solid Ta(tBu-amd)2(NtBu)F, molecular crystal in P21/c with Z = 4 in the primitive cell, ordered approximant of a disordered structure by r2SCAN+rVV10//rev-vdW-DF2 (remark: the same calculation in rev-vdW-DF2 missed its lab check on differences between like compounds) → electronic sublimation energy (no vibrational corrections) 147.7 kJ/mol, estimated sublimation enthalpy ΔH_sub at 298 K (static ΔE_sub − 2RT) 142.7 kJ/mol
solid Ta(C5H15N2Si)2(C6F5N)Cl (C5H15N2Si has SMILES CN(C)[N-][Si](C)(C)C, C6F5N has SMILES [N-2]c1c(F)c(F)c(F)c(F)c1F), molecular solid crystallizing in P21/c, primitive cell containing 4 formula units by r2SCAN+rVV10//rev-vdW-DF2 (remark: the same calculation in rev-vdW-DF2 missed its lab check on differences between like compounds) → electronic sublimation energy (no vibrational corrections) 156.9 kJ/mol, estimated sublimation enthalpy ΔH_sub at 298 K (static ΔE_sub − 2RT) 152.0 kJ/mol
solid C4H16B2N2 (SMILES C[N+]1(C)[BH2-][N+](C)(C)[BH2-]1), molecular solid, P1̄, 1 f.u. per primitive cell by r2SCAN-D4//rev-vdW-DF2 (remark: the same calculation in rev-vdW-DF2 missed its lab check on differences between like compounds) → electronic sublimation energy (no vibrational corrections) 65.5 kJ/mol, enthalpy change on sublimation at 298 K 60.4 kJ/mol, D4 London dispersion contribution to the sublimation energy (no vibrations) 37.1 kJ/mol
solid Ti(C5H5)(NMe2)2Cl, molecular solid crystallizing in P21/c, primitive cell containing 4 formula units by PBE0-D4//rev-vdW-DF2 (remark: the same calculation in rev-vdW-DF2 missed its lab check on differences between like compounds) → electronic sublimation energy (no vibrational corrections) 86.5 kJ/mol, enthalpy change on sublimation at 298 K 81.6 kJ/mol, D4 London dispersion contribution to the sublimation energy (no vibrations) 83.7 kJ/mol
the sublimation 1/2 Ti2(C4H11N)4(NtBu)2Cl4(s) → TiC12Cl2H31N3(g) (C4H11N has SMILES CC(C)(C)N), molecular crystal, space group P21/c, 2 formula units per primitive cell by r2SCAN-D4//rev-vdW-DF2 (remark: the same calculation in rev-vdW-DF2 missed its lab check on differences between like compounds) → electronic sublimation energy (no vibrational corrections) 163.8 kJ/mol, estimated sublimation enthalpy ΔH_sub at 298 K (static ΔE_sub − 2RT) 158.8 kJ/mol
sublimation 1/2 Zn2(C6H19N4Si)2(Et)2(s) → ZnC8H24N4Si(g) (C6H19N4Si has SMILES CN(C)[Si]([NH-])(N(C)C)N(C)C), molecular solid crystallizing in P21/c, primitive cell containing 2 formula units by r2SCAN-D4//rev-vdW-DF2 (remark: the same calculation in rev-vdW-DF2 missed its lab check on differences between like compounds) → electronic sublimation energy (no vibrational corrections) 146.8 kJ/mol, estimated sublimation enthalpy ΔH_sub at 298 K (static ΔE_sub − 2RT) 141.8 kJ/mol
sublimation 1/2 Al2(C12H26N2O2)2(Me)2(s) → AlC13H29N2O2(g) (C12H26N2O2 has SMILES CN(C)CCN(CC(C)(C)[O-])CC(C)(C)[O-]), molecular solid crystallizing in P21/c, primitive cell containing 2 formula units by r2SCAN-D4//rev-vdW-DF2 (remark: the same calculation in rev-vdW-DF2 missed its lab check on differences between like compounds) → electronic sublimation energy (no vibrational corrections) 176.9 kJ/mol, estimated sublimation enthalpy ΔH_sub at 298 K (static ΔE_sub − 2RT) 172.0 kJ/mol
solid Zr(C15H28N3)(hmds)(NMe2)2 (C15H28N3 has SMILES CN(C)C(=NC1CCCCC1)[N-]C1CCCCC1), molecular crystal, space group P-1, 2 formula units per primitive cell by r2SCAN+rVV10//rev-vdW-DF2 (remark: the same calculation in rev-vdW-DF2 missed its lab check on differences between like compounds) → electronic sublimation energy (no vibrational corrections) 166.2 kJ/mol, estimated sublimation enthalpy ΔH_sub at 298 K (static ΔE_sub − 2RT) 161.2 kJ/mol
solid Hf(C12H14NO)2(NMe2)2 (C12H14NO has SMILES CC([O-])=CC(C)=Nc1ccc(C)cc1), molecular solid crystallizing in P21/c, primitive cell containing 4 formula units by r2SCAN+rVV10//rev-vdW-DF2 (remark: the same calculation in rev-vdW-DF2 missed its lab check on differences between like compounds) → electronic sublimation energy (no vibrational corrections) 176.0 kJ/mol, estimated sublimation enthalpy ΔH_sub at 298 K (static ΔE_sub − 2RT) 171.0 kJ/mol
sublimation 1/2 Al2(C3H7S)6(s) → AlC9H21S3(g) (C3H7S has SMILES CC(C)[S-]), molecular crystal, space group P-1, 1 formula unit per primitive cell, an ordered model of a disordered crystal by r2SCAN-D4//rev-vdW-DF2 (remark: the same calculation in rev-vdW-DF2 missed its lab check on differences between like compounds) → electronic sublimation energy (no vibrational corrections) 166.1 kJ/mol, estimated sublimation enthalpy ΔH_sub at 298 K (static ΔE_sub − 2RT) 161.2 kJ/mol
solid Ga(C11H24N3)3 (C11H24N3 has SMILES CCN(CC)C(=NC(C)C)[N-]C(C)C), molecular solid in C2/c, primitive cell of 2 formula units, assumed to pack like the corresponding indium compound by PBE0-D4//rev-vdW-DF2 (remark: the same calculation in rev-vdW-DF2 missed its lab check on differences between like compounds) → electronic sublimation energy (no vibrational corrections) 129.0 kJ/mol, estimated sublimation enthalpy ΔH_sub at 298 K (static ΔE_sub − 2RT) 124.1 kJ/mol, D4 London dispersion contribution to the sublimation energy (no vibrations) 161.6 kJ/mol
sublimation 1/2 Ga2(OSiMe3)2Cl4(s) → GaC3Cl2H9OSi(g), molecular solid in P21/c, primitive cell of 2 formula units, assumed to pack like the corresponding aluminum compound by r2SCAN+rVV10//rev-vdW-DF2 (remark: the same calculation in rev-vdW-DF2 missed its lab check on differences between like compounds) → electronic sublimation energy (no vibrational corrections) 175.9 kJ/mol, enthalpy change on sublimation at 298 K 170.7 kJ/mol